Calculated properties

| formula | system | theory | remark | result |
|---|---|---|---|---|
| reaction Ru(PhEt)* → Ru* + PhEt* on Ru(10-11) | PhEt: ethylbenzene | r2SCAN+rVV10//rev-vdW-DF2 | the same calculation in rev-vdW-DF2 missed its lab check; close to its periodic image, so may depend on the cell's size; DFT didn't follow the whole path | activation barrier relative to the adsorbed reactant 1.01 eV |
| CC(O)O* dissociation into CO2* and C* on Mo(110) | - | RPBE//rev-vdW-DF2 | - | activation barrier relative to the adsorbed reactant 0.83 eV |
| *SiF3I → *SiF3 + *I on TaSi2(10-12) (Si-terminated) | - | rev-vdW-DF2 | this method missed its lab check | activation barrier relative to the adsorbed reactant 0.23 eV; transition-state level on the energy profile, with the gas-phase reactant as zero -0.12 eV |
| reaction SiBr2CH3* → CH3* + SiBr2* on Si/Ti-terminated C54-TiSi2(131) (axes a < b < c) | - | optB88-vdW//rev-vdW-DF2 | the same calculation in rev-vdW-DF2 missed its lab check; only an estimate, as no saddle converged; a reactant or product has no intact minimum | activation barrier relative to the adsorbed reactant 1.46 eV |
| reaction Rh(cod)(Cp)* → Rh(cyclo[CH2CH2CHCHCH2CHCHCH])(Cp)* + H* on Rh(111) precovered with 1.3 (Cp) per nm² | 1.57 nm² cell, cod: 1,5-cyclooctadiene | rev-vdW-DF2 | this method missed its lab check on clean surfaces' barriers | activation barrier relative to the adsorbed reactant 0.71 eV; change in transition-state energy from the clean surface, with both energies relative to the gas 0.24 eV |